First-principles data

Formula	Symmetry	System	Method	Enthalpy of formation [eV atom⁻¹]	expt.
Te4IBr	C2/m	-	rev-vdW-DF2	-0.1	-
calcium fluoroberyllate	No. 141	-	r2SCAN	-3.9	-
Bi2TaNbO8	C2	-	r²SCAN+rVV10	-2.4	-
hafnium triselenide	No. 11	-	r²SCAN+rVV10	-1.2	-
LiCuP	P4/nmm	-	PBEsol	-0.4	-
CaEuSnCl$_6$ (calcium europium tin chloride)	No. 149	-	r²SCAN+rVV10	-2.2	-
CaMg$_2$As$_2$ (calcium magnesium arsenide)	No. 164	-	r²SCAN+rVV10	-1.1	-
Sr2Ag3Sb	P-6m2	-	r2SCAN	-0.5	-
copper(I) dicyanamide	No. 63	-	r²SCAN+rVV10	0.3	-
Dion–Jacobson RbSr$_2$Nb$_3$O$_{10}$	-	-	HSE06	-2.9	-
Y$_2$PSe	No. 141	-	r2SCAN	-2.0	-
intermetallic LiAu$_2$Al	No. 225	-	r2SCAN	-0.6	-
niobium(V) oxide	No. 119	ISPIN = 1	r2SCAN	-2.9	Nb2O5 (phase not stated): formation enthalpy = -1905 kJ/mol (298 K)
NaNbMoO6	P21	-	r²SCANh	-2.4	-
Zr2Os	P-3m1	-	r2SCAN	-0.3	-
Rb$_2$Pd$_3$Se$_4$ (rubidium palladium selenide)	No. 70	-	r2SCAN	-0.8	-
KSm$_2$Sb$_3$Se$_8$	No. 62	-	r²SCAN+rVV10	-1.1	-
YPbH (yttrium lead hydride)	No. 187	-	r2SCAN	-0.7	-
ReAl$_3$B$_8$ (rhenium aluminum boride)	No. 166	-	r2SCAN	-0.1	-
LiZnInS2	R3m	-	r2SCAN	-0.9	-
LuAl(BO$_3$)$_2$	No. 148	-	PBE0	-3.0	-
Li$_2$CrF$_4$ (lithium chromium fluoride)	No. 12	-	r²SCAN+U	-2.9	-
BaCaCl$_8$ (barium calcium chloride)	No. 2	-	r²SCAN+rVV10	-1.8	-
CaIrSi$_3$ (calcium iridium silicide)	No. 107	-	r²SCAN+rVV10	-0.7	-